MoTe2, 2D sheet, ε_biax = -0.5% in plane / DFT (LDA) (remark: without LO-TO splitting) / maximum zone-center phonon frequency (no LO-TO splitting) 300 cm⁻¹